DFT results

gaseous ScH2⁻ (anion of: scandium dihydride) was studied in ωB97M-V//ωB97X-D3(BJ) (remark: spin-contaminated), where its ground-state multiplicity equals 1.

Within r²SCAN ΔSCF on r²SCAN+rVV10 geometries, an O atom (in Cl2HMoO2; bonded to Mo; accepting an H bond from O) of reacted MoO2Cl2 (split into Cl2MoO (on Ge and H) and O (on Ge and Si)) on Si0.5Ge0.5(100), with OH on each dimer's Si and H on its Ge, on alternate sides of the row (coverage 0.82 per nm²) (remark: not checked against measurements; one random arrangement of the alloy; other products may be lower; less sure, as electrons probably drifted into a level that the hole pulls down) is found to have an O 1s core-level shift with respect to Mo-bound O in gaseous MoO2Cl2 of -2.78 eV and a final-state effect on the O 1s core-electron binding energy shift from O bonded to Mo in gaseous MoO2Cl2 of -2.15 eV.

The reaction Hf(NMe2)4 → Hf(NMe2)3* + NMe2* (Hf(NMe2)4 = tetrakis(dimethylamido)hafnium) at a full inhibitor layer of N,N-dimethylaniline (bound by PhNMe2 → C8H10N* + ½ H2; 1.9 per nm²) on bare Ru(0001) (1.57 nm² cell) was studied in r²SCAN+rVV10 (remark: not checked against measurements; the inhibitors move aside, over an unknown barrier), where its reaction energy to the adsorbed products, relative to the separated reactants equals 0.02 eV.

the gas-phase dissociative electron attachment e⁻ + V(vinyl)Cl3 → V(vinyl)Cl2⁻ (rearranged) + Cl was studied in CCSD(T)//ωB97X-D3(BJ) (remark: not checked against measurements; a large triples correction), where its Eth (thermochemical, 0 K) equals 1.25 eV.

Within HSE06-D3(BJ)//r²SCAN+rVV10, a neutral N atom on Si's site in H-covered Si(001)-2×1 (2.36 nm² cell) (remark: includes a rearrangement of the surface; its k-points omit Γ, so the gap may be too wide; the dopant has lost some of that site's bonds) is found to have a computed gap of the thin slab with its surface states (with N in the second atomic layer) of 1.28 eV, a highest occupied level of the slab (with N in the second atomic layer, relative to vacuum) of -4.87 eV and a lowest unoccupied level of the slab (with N in the second atomic layer, relative to vacuum) of -3.59 eV.

An O atom (bonded to 1 Ga and 3 Zn at 1.89 to 2.02 Å) in amorphous GaZnO_x (Ga/Zn = 1/2) (melt-quench model no. 1, without defects) was studied in LAK on r²SCAN geometries (remark: such values missed their lab check; a learned potential made the glass), where its ¹⁷O NMR quadrupolar coupling parameter C_Q equals 2.84 MHz.

Within PBE0-D3(BJ)//ωB97X-D3(BJ), the gas-phase dissociative electron attachment e⁻ + pyridazine → C4H3N2⁻ (SMILES [c]1ccnnc1) + H (remark: not checked against measurements) is found to have an Eth (thermochemical, 0 K) of 2.94 eV.

Within a collision-limit estimate on PBE0-D3(BJ), the gas-phase reaction V(NtBu)I3 → V(NtBu)I2 + I (remark: not checked against measurements) is found to have a log10 of an upper bound on the high-pressure rate constant in s⁻¹ at 200 °C of -4.4, a log10 of an upper bound on the high-pressure rate constant in s⁻¹ at 300 °C of -0.5 and a log10 of an upper bound on the high-pressure rate constant in s⁻¹ at 400 °C of 2.3.

The etch step COF2(g) → COF (on 1 O and 1 Ti) + F (on 1 Ti) (COF2 breaking its C-F bond) on clean anatase TiO2(101) surface (supercell cross-section 1.16 nm²) was studied in r²SCAN+rVV10 (remark: the saddle covers only a later part of the step; charges from the smooth valence density), where its net Bader charge on the atoms originating from the gas at the transition state equals -0.15 e.

Within r2SCAN, a Zn atom (bonded to 4 O; 3.97 Å from the defect) at interstitial H (charge -1; as H on metal; nearest metals Zn at 1.7 Å, Zn at 1.7 Å, Zn at 2.9 Å, In at 2.9 Å and Zn at 3.1 Å) in amorphous In-Zn oxide (In:Zn = 1:3) (remark: not checked against measurements; a learned potential made the glass; usually not the lowest form at this charge; without the cell's charged background, about 0.2 eV higher per unit of positive charge; with the core hole its sign may differ) is found to have a Zn 1s binding energy shift in the initial-state approximation, relative to the Zn mean in the pristine film of -0.03 eV and a Zn 1s binding energy shift without final-state effects, relative to the same atom in the absence of the defect of -0.40 eV.

A Ga atom (bonded to 4 O; to 5 O without the defect; 2.21 Å from the defect) at an O vacancy (charge 0; the missing O was bonded to 2 Ga and 1 Zn; nearest metals In at 2.1 Å, Zn at 2.1 Å, Ga at 2.2 Å, Ga at 2.9 Å and In at 3.2 Å) in amorphous InGaZnO4 was studied in LAK on r²SCAN geometries (remark: such values missed their lab check; a learned potential made the glass; the sign means little, as η is near 1), where its gallium-71 quadrupolar coupling C_Q equals -9.2 MHz.

Within LDA, anatase TiO2 with 7 Ge for Ti in 8 formula units (one quasi-random cell, stress-free, space group P-42m, the ideal anatase cell's axes a ≤ b) (remark: the same calculation in r2SCAN+rVV10 missed its lab check) is found to have a soft phonon frequency for polarization along a of 311 1/cm, a soft-mode wavenumber along b of 311 1/cm, a soft-mode frequency along the c axis of 493 1/cm, a soft-mode fraction of the ionic dielectric constant along a of 0.58, a relative weight of the soft mode in the phonon part of the permittivity (E ∥ b) of 0.58 and a fractional soft-mode contribution to ε_ion along c of 0.83.

Nitrogen on the oxygen site in m-hafnium dioxide (3-fold Hf-coordinated O site, mean distance 2.08 Å, total magnetic moment 0 μB for q = +3 and 1 μB for q = +2, metastable configuration for q = +3) was studied in HISS (remark: one charge is never the lowest (negative U); a lower electronic state was found; the host also self-traps holes; such barriers missed their lab check, and real ones can be far lower), where its ΔEb for hole capture, q = +2 (classical, from potential energy curves along the configuration coordinate) equals 0.09 eV and its hole capture barrier from Marcus theory (initial charge state +2) equals 0.10 eV.

the aqueous cleavage of the In-O bond of In(OH)2(H2O)-OZn(OH)(H2O)2 (a cluster model of an oxide of In, Ga, Zn or Sn, such as IGZO or ITO) by HF2⁻ (3 additional explicit water molecules, 1 M etchant, pathway in which the metal first binds the incoming group) was studied in r²SCAN-D4/SMD//B3LYP-D4 (remark: this method missed its lab check; includes the metal's uptake of water; the metal may hold too few waters; forms with a further bridge, which can be much lower, were left out), where its ΔG of the reactant complex vs. separated reactants (25 °C) equals -32.4 kJ mol⁻¹, its ΔG‡(TS1) vs. separated reactants (In–F formation, 25 °C) equals -10.8 kJ mol⁻¹, its G_rel of the 1st intermediate (intact bond, new metal-bound group other than H2O, T = 25 °C, referenced to separated reactants) equals -49.5 kJ mol⁻¹, its ΔG‡(TS2) with respect to the separated reactants for In–F bond formation at 25 °C equals -27.7 kJ mol⁻¹, its ΔG of the second intermediate vs. separated reactants (bond intact, new ligand other than H2O on the metal, 25 °C) equals -61.5 kJ mol⁻¹ and its free energy of the third transition state (2 hydrogen transfers) relative to the isolated reactants at 25 °C equals -39.1 kJ mol⁻¹.

Within r²SCAN-D4/SMD//B3LYP-D4, aqueous acid attack by H3O⁺ on cluster-modeled Sc2O3 (Sc(OH)F(H2O)-OSc(OH)2(H2O)) with hydrolytic Sc-O bond rupture (hydrolytic pathway, 1 M etchant, 3 added explicit waters) (remark: this method missed its lab check; the change with temperature is unreliable; the metal has fewer neighbors than in many solids, so may react far more easily than its film; the metal may hold too few waters; ωB97M-V's barriers on metals are below measured ones; forms with a further bridge, which can be much lower, were left out) is found to have a lg(k/s⁻¹) per bond from Eyring theory at 80 °C and c(etchant) = 1 mol/L of 4.9 and a lg(k/s⁻¹) per bond from Eyring theory at 160 °C and c(etchant) = 1 mol/L of 6.1.

Within r²SCAN+rVV10, P substituting for Si at the coincidence interface of Si-terminated CoSi2(111) with two sheets of graphene (substituting on the most compressed Si site, one solute atom per 1.10 nm², matched at 3:7 surface cells, rotated by 10.9°, graphene strained by 0.1% and 0.1%) (remark: not checked against measurements; an idealized interface, with no sites tried inside the graphene) is found to have a bulk-to-segregation-site energy difference for the solute, substitutional in bulk CoSi2 as reference (negative = exothermic segregation) of -0.05 eV.